At the GGA-PBEsol level, Mn₂Ag₄GaSi (manganese silver gallium silicide) (R3̄m) shows a density of states within about 0.2 eV of the Fermi level of 0.333 states/eV per atom, a spin polarisation near the Fermi level of -13.86 % and a largest spin moment on one atom of 3.761 μB.

According to r²SCAN, ordered In₀.₅Ga₀.₅N (P3m1) has a volume of 13.5 Å³ per atom.

At the GGA-PBE level, SnSi2O6 (C2) shows an electron effective mass of 0.57 electron masses.

According to WC, 2H delafossite CuGaO₂ ((0001)-plane biaxial strain: -1%) has a lowest optical phonon at the zone centre (negative if imaginary) of 44.16 cm⁻¹.